First-principles data

crystal  symmetry  case  method  result
TeAsCl  Cmc21  -  r²SCAN+D3(BJ)  volume per atom 26.8 A^3/atom
Ca6NiSb2  P-62m  (10-10) slab, thickness t = 14.2 Å  r²SCAN  surface energy γ 0.56 J m⁻²
Cu2CdSiSSe3  Cm  -  HSE06  min. internuclear distance 2.148 Å
RbSrCl3  Pnma  (001) slab, thickness t = 15.2 Å  r²SCAN  ionization potential 7.06 eV
CdHg6SeS6  Imm2  -  Stillinger-Weber (force field)  compression modulus 65 GPa
VTlF2  -  (11-20)-cut slab, ~10 Å thick, indexed on the ordered crystal's axes, outermost Tl replaced by Al  PBEsol  computed VBM–CBM gap 0.00 eV
MnNi2Al3  P4/mmm  (110) slab, thickness t = 7.9 Å  optPBE-vdW  computed VBM–CBM gap 0.00 eV
Ti2Pt9Ge  P4/mmm  -  r²SCAN+D3(BJ)-ATM  density of states within about 0.4 eV of the Fermi energy 0.499 states/eV per atom
RbTe  Pbam  -  HSE06  computed maximum gap around the Fermi energy 1.714 eV; computed HOMO-LUMO energy gap ΔEHL 1.714 eV
Fe2CoGe  F-43m  Pd substituting for Co, 1 in 8  SevenNet-l3i5 (machine-learned potential)  substitution energy 0.19 eV
BaMgGaSn2  I-4m2  (100) slab, thickness t = 9.4 Å  PET-OMAD-S (machine-learned potential)  surface energy γ 0.52 J m⁻²
ordered Sn0.125Ge0.875Se  Pm  Bi_Ge defect (site 5 of 7), 1 out of 14  HSE06  computed maximum gap around the Fermi energy 0.917 eV; computed HOMO-LUMO energy gap ΔEHL 0.000 eV